{"formula": "NaGeBiTe3", "sg": "P3m1", "case": "(11-20) surface, 10.8 Å film", "xc": "hybrid DFT (HSE06)", "ionization potential [eV]": 5.00}
{"formula": "orthorhombic Hf3Pd2NiGaAl2", "sg": "No. 38", "xc": "DFT-LDA", "density of states within about 0.2 eV of the Fermi level [states/eV per atom]": 0.355}
{"formula": "LiCN", "sg": "Pnma", "case": "Mg substituting for Li, 1 in 16", "xc": "hybrid DFT (HSE06)", "theoretical widest gap near the Fermi level [eV]": 6.134, "theoretical gap between filled and empty levels [eV]": 0.932, "net spin moment of the cell [μB]": 1, "largest spin moment on one atom [μB]": 0.057}
{"formula": "orthorhombic Li8O2BrCl3", "sg": "No. 38", "xc": "DFT (r2SCAN)", "energy of formation [eV per atom]": -2.02}
{"formula": "cubic MnGa12", "sg": "No. 204", "xc": "DFT (r2SCAN)", "energy of formation [eV per atom]": 0.03}
{"formula": "monoclinic Ta2NbWSi8", "sg": "No. 10", "case": "neutral point defect V(Ta) (site 1 of 2), supercell size: 24 atoms", "xc": "DFT (r2SCAN)", "mean outward shift of the defect site's first shell of neighbours [Å]": -0.023, "largest shift of a host atom [Å]": 0.076}
{"formula": "tetragonal LaRhAl5", "sg": "No. 123", "xc": "PBEsol+DMFT", "largest lasting moment of a d shell in the paramagnet [μB]": 0.000, "largest instantaneous moment of a d shell [μB]": 1.107}
{"formula": "PdAsN", "sg": "P213", "xc": "PET-MAD-S 1.6 (machine-learned potential)", "shear modulus (Hill average) [GPa]": 79.83, "Young's modulus (Hill average) [GPa]": 202.9, "highest zone-centre vibration of the computed cell [cm⁻¹]": 669.5, "energy of mixing from PdN2 and PdAs2 in the Pa-3 structure [meV/atom]": 142.9, "Poisson's ratio (Hill average)": 0.271, "longitudinal speed of sound in a polycrystal [km/s]": 5.646}
{"formula": "purple plague (AuAl2)", "case": "film with its surfaces parallel to the (311) planes, about 13 Å thick, with tin in place of the outermost aluminum", "xc": "mBEEF", "density of states within about 0.2 eV of the Fermi level [states/eV per atom]": 0.364}
{"formula": "rhombohedral Al4HfZr2C6", "sg": "No. 160", "case": "neutral point defect V(C) (site 1 of 6), 52-atom supercell, elemental reference states", "xc": "DFT (r2SCAN)", "remark": "doubtful", "defect formation energy [eV]": 0.56}
{"formula": "rhombohedral SrPd2Ga", "sg": "No. 166", "case": "neutral point defect V(Sr) (16-fold site), supercell size: 48 atoms", "xc": "DFT (r2SCAN)", "mean outward shift of the defect site's first shell of neighbours [Å]": -0.071, "largest shift of a host atom [Å]": 1.196}
{"formula": "Sr2Cu4GeAs3", "sg": "C222", "case": "La substituting for Sr, 1 in 6", "xc": "DFT (PBEsol)", "remark": "doubtful: it relaxed to a cell whose proportions differ from the given one's by over 8%", "substitution energy [eV]": -0.83}